Simulation summary

Formula; Space group; Functional; Result
AgCdRhCl6; P-31c; r²SCAN; "silver 4d occupation number per atom 9.9; VBM-referenced center of mass of the occupied Ag 4d partial DOS -1.92 eV; cadmium 4d occupation number per atom 10; VBM-referenced center of mass of the occupied Cd 4d partial DOS -7.51 eV; rhodium 4d occupation number per atom 7.6; VBM-referenced center of mass of the occupied Rh 4d partial DOS -2.15 eV"
C16H12N2S3; P-1; r2SCAN+rVV10; "sulfur 3p occupation number per atom 3.9; VBM-referenced center of mass of the occupied S 3p partial DOS -2.95 eV"